{"compound": "Zr2Al", "space_group": "I4/mcm", "system": "r2SCAN structure", "method": "LAK + Boltzmann transport with a constant mean free path", "remark": "not checked against measurements", "orbital MR (B ⊥ I, Bλ = 100 T nm, three-axis average) [%]": 3.0, "orbital MR (B ⊥ I, Bλ = 1000 T nm, three-axis average) [%]": 56, "ordinary (orbital) longitudinal magnetoresistance averaged over three axes at a field–mean-free-path product of 100 T nm [%]": 1.5, "ordinary (orbital) longitudinal magnetoresistance averaged over three axes at a field–mean-free-path product of 1000 T nm [%]": 20}
{"compound": "slab model of the tetragonal HfO2 (001) surface (P42/nmc, free-standing, 6 cation layers)", "system": "indices based on a 3.6 × 3.6 × 5.2 Å unit cell, bare surfaces", "method": "one-shot HSE06 on r2SCAN+rVV10 orbitals and geometries", "remark": "this method missed its lab check; the k-mesh can miss a band edge", "ionisation potential from the bulk valence band maximum averaged over the two faces [eV]": 9.02}
{"compound": "H2O2 adsorbed on fluorinated β-Ga2O3(010) with 2.9 terminal and 8.7 bridging F per nm²", "system": "molecularly adsorbed at 0.73 per nm²", "method": "r2SCAN+rVV10", "remark": "the surface is metastable, as it has a lower form; a bond of the surface opens", "Bader charge on the adsorbate (net, positive for electron loss) [e]": 0.08, "E_vac(after adsorption) − E_vac(before adsorption) [eV]": -0.14}
{"compound": "Cu3Al", "space_group": "Pmmn", "system": "with the a axis shorter than b", "method": "RPBE", "remark": "not checked against measurements", "E_f(Schottky) per formula unit, defects at infinite separation [eV]": 3.92, "antisite defect pair formation energy in the dilute limit, without binding energy [eV]": 0.64, "E_f(V_Cu + Cu_i) at infinite separation [eV]": 3.72, "E_f(V_Al + Al_i) at infinite separation [eV]": 4.57}
{"compound": "the gas-phase reaction Mo(OEt)6 + NH3 → Mo(NH2)(OEt)5 + EtOH", "method": "transition-state theory on ωB97M-V//PBE0-D3(BJ)", "remark": "not checked against measurements; the barrier from the reactants' complex may be much higher", "log10(k_obs/s⁻¹) under pseudo-first-order conditions, 100 Pa co-reactant, 200 °C": -9.4, "log10(k_obs/s⁻¹) under pseudo-first-order conditions, 100 Pa co-reactant, 300 °C": -7.4, "log10(k_obs/s⁻¹) under pseudo-first-order conditions, 100 Pa co-reactant, 400 °C": -6.1}
{"compound": "Si0.5Ge0.5 (001) 2x1, clean, fully strained to Si, in-plane strain −2.0%", "system": "reaction Si2H6(g) → Si2H5* + H* (dissociative adsorption) at the two atoms of one dimer (bare Si and bare Si), 2.36 nm² supercell", "method": "RPBE//r2SCAN+rVV10", "remark": "not checked against measurements; one random arrangement of the alloy", "adsorption energy prior to reaction, negative for binding [eV]": 0.10, "reaction energy ΔE, separated reactants → product [eV]": -1.50}
{"compound": "atomic Cl adsorbed on Al/Sc-terminated Al3Sc(111) precovered with 13.8 Al per nm²", "system": "supercell area of 1.16 nm²", "method": "rev-vdW-DF2", "remark": "this method missed its lab check on clean surfaces", "adsorption energy (negative values indicate binding) [eV]": -3.65, "ΔΔE_ads vs. clean surface (positive = weaker binding) [eV]": 0.37}
{"compound": "SrMgIn3", "space_group": "I-4m2", "system": "geometry optimized at the r²SCAN level", "method": "r2SCAN", "Fermi velocity averaged over the Fermi surface [×10⁵ m/s]": 9.42}